DFT results

Within HISS, N_O in amorphous Ga-Zn oxide (Ga:Zn = 1:5) (O site, first coordination shell in the undefected structure: 2 Ga (1.80, 1.82 Å) + 1 Zn (1.96 Å)) (remark: a learned potential made the glass; not checked against measurements, and a related check on crystals missed; one site in one model) is found to have a reaction energy of filling the O vacancy (negative if favourable) (from ½N2, charge 0 when empty and -1 when filled, Fermi level at the conduction band minimum) of -0.19 eV and a reaction energy of filling the O vacancy (negative if favourable) (from ½N2, charge +2 when empty and -1 when filled, Fermi level at the conduction band minimum) of -2.68 eV.
A Hf atom (in Br3Hf; bonded to 3 Br, and to 3 O of the surface) of reacted HfBr4 (split into Br3Hf (on Hf and O) and Br (on Hf)) on hydroxylated (-111) surface of monoclinic HfO$_2$ with 2.3 terminal and 2.3 bridging OH groups per nm² (coverage 0.76 × 10¹⁴ cm⁻²) was studied in r2SCAN+rVV10 (remark: other products may be lower), where its shortest bond length Hf-Br equals 2.50 Å, its longest bond length Hf-Br equals 2.70 Å, its shortest bond length Hf-O (to the surface) equals 1.98 Å, its longest bond length Hf-O (to the surface) equals 2.24 Å and its height above the adsorbate-free surface's top heavy atom equals 0.7 Å.
Within RPBE//rev-vdW-DF2, the reaction Al(CH3)Br* → AlBr* + CH3* on W(110) (remark: a bond is so stretched that an adsorbate may be little more than its pieces; the barrier may be far too high, as the path may not begin at the reactant's lowest pose; no saddle, as the path falls straight to the products) is found to have an energy of the proposed path's top above the adsorbed reactant of 0.40 eV.
Within r2SCAN+rVV10, a free-standing Hf$_{0.5}$Zr$_{0.5}$O$_2$ slab (parent phase: antipolar orthorhombic Pbca, orientation: (010), cation layers: 8) (bare slab with cations ordered in alternating Hf and Zr planes, Miller indices for a 10.0 × 5.2 × 5.1 Å cell) (remark: not checked against measurements) is found to have a mean bond length in cation layer 7 (counted from the face with the higher vacuum level) of 2.132 Å and a mean bond length in cation layer 8 (counted from the face with the higher vacuum level) of 2.063 Å.